CaCoNiSn2 (I-4m2) was studied in DFT (PBEsol), where its volume per atom equals 20 Å³/atom. Te2TlTm (R-3m) was studied in optB86b-vdW+U+SOC (remark: not the ground state; doubtful: the run may have ended in a false, metastable or unconverged electronic or spin state), where its total magnetic moment per atom equals 0.4 Bohr magnetons per atom.